Ca2RhVO6 (P21/c, monoclinic)
functional: r²SCAN
volume: 10.9 Å³ per atom

Ca2Ir2ZnAl3 (Cm, monoclinic)
functional: r²SCAN
volume: 19.9 Å³ per atom